r²SCAN predicts that Ga4AuPdTi2 in #38 has a density of states within about 0.2 eV of the Fermi level of 0.667 states/eV per atom.

SG4 gives InZn2La4 in #166 a density of states within about 0.2 eV of the Fermi level of 1.044 states/eV per atom.

r²SCAN predicts that CdFe2Ti in #123 (remark: doubtful: it relaxed to a cell whose proportions differ from the given one's by over 8%) has a density of states within about 0.2 eV of the Fermi level of 0.667 states/eV per atom, a mean Fermi velocity of 3.292 10⁵ m/s, a spin polarisation near the Fermi level of -31.03 %, a shear modulus (Hill average) of 43.75 GPa, a Young's modulus (Hill average) of 115.9 GPa and an elastic constant C11 of 216.9 GPa.

GGA-PBEsol gives Mo3Zr in #225 (on the lattice of TiMo3) a density of states within about 0.2 eV of the Fermi level of 0.718 states/eV per atom, a mean Fermi velocity of 6.774 10⁵ m/s, a shear modulus (Hill average) of 101.3 GPa, a Young's modulus (Hill average) of 272.9 GPa, an elastic constant C11 of 485.5 GPa and an elastic constant C12 of 201.4 GPa.

r²SCAN predicts that GaAu2Mg in #194 has a density of states within about 0.2 eV of the Fermi level of 0.206 states/eV per atom.

GGA-PBEsol predicts that ScRhSnAl4 in P4/mmm (-1% biaxial strain in the (100) plane) has a density of states within about 0.2 eV of the Fermi level of 0.338 states/eV per atom, an energy relative to the unstrained cell of 2.536 meV/atom and a mean in-plane stress, positive in tension of -2.330 GPa.

HSE predicts that AlGaTe2 in P4/nmm (remark: doubtful: the k-mesh, or the interpolation on it, may be too coarse) has a density of states within about 0.2 eV of the Fermi level of 0.383 states/eV per atom.

r²SCAN gives Bi2SnSr2 in #71 a density of states within about 0.2 eV of the Fermi level of 0.389 states/eV per atom.

GGA-PBEsol predicts that Ti2GaC in R3m (+2% uniaxial strain along [1-100]) has a density of states within about 0.2 eV of the Fermi level of 0.327 states/eV per atom, a mean Fermi velocity of 4.387 10⁵ m/s, an energy relative to the unstrained cell of 4.777 meV/atom and a uniaxial stress, positive in tension of 5.604 GPa.

r²SCAN predicts that CuNi2 in #71 has a density of states within about 0.2 eV of the Fermi level of 1.181 states/eV per atom, a mean Fermi velocity of 2.616 10⁵ m/s, a spin polarisation near the Fermi level of -73.48 % and a largest spin moment on one atom of 0.646 μB.

GGA-PBEsol gives AlCu2Ni3 in #12 a density of states within about 0.2 eV of the Fermi level of 0.462 states/eV per atom.

AM05 gives Ti4Mn3Fe in P4/mmm (+3% biaxial strain in the (100) plane) a density of states within about 0.2 eV of the Fermi level of 1.013 states/eV per atom.

DFT-LDA predicts that 4H-Ag in P63/mmc (-3% uniaxial strain along [0001]) has a density of states within about 0.2 eV of the Fermi level of 0.279 states/eV per atom and a mean Fermi velocity of 13.42 10⁵ m/s.

GGA-PBEsol predicts that NiPt2Co2Fe5 in #99 (-2.4% biaxial strain in the (100) plane) has a density of states within about 0.2 eV of the Fermi level of 0.888 states/eV per atom, a spin polarisation near the Fermi level of -59.77 %, a largest spin moment on one atom of 2.835 μB, an energy relative to the unstrained cell of 16.51 meV/atom and a mean in-plane stress, positive in tension of -8.636 GPa.

r²SCAN gives a 2D form of ordered NbS1.5Te0.5 (-0.8% uniaxial strain along a shortest lattice vector) a density of states within about 0.2 eV of the Fermi level of 0.778 states/eV per atom, an energy relative to the unstrained cell of 0.727 meV/atom and a uniaxial stress, positive in tension of -0.537 N/m.

r²SCAN predicts that 1T-palladium diselenide in #164 (-2.4% uniaxial strain along [0001]) has a density of states within about 0.2 eV of the Fermi level of 0.374 states/eV per atom, a mean Fermi velocity of 5.243 10⁵ m/s, an energy relative to the unstrained cell of 1.291 meV/atom and a uniaxial stress, positive in tension of -0.841 GPa.